First-principles data

## h-boron nitride (P63/mmc), O dopant on a N site paired with an Al dopant on a B site, at the measured lattice, charge 0, spin 1/2, about Cs symmetry, nucleus: B with 3 N at 1.44 to 1.45 Å, 2.51 Å from the atom with the most spin, mean of 2 alike
PBEsol on HSE06 geometries results
isotropic ¹¹B hyperfine coupling constant: -0.86 MHz
¹¹B anisotropic hyperfine constant b (A∥ = a + 2b): -0.82 MHz
e²qQ/h for ¹¹B: 3.36 MHz
Voronoi spin population of the atom: 0.015 electrons